| compound | space group | case | theory | remark | work function [eV] |
|---|---|---|---|---|---|
| HfTi2V2N5 | I4/mmm | (110) facet, 8.5 Å thick film | HISS | doubtful | 2.87 |
| ordered Ba0.5Ca0.5ZnSn | P-3m1 | (11-20) facet, 4.7 Å thick film | optPBE-vdW | - | 3.43 |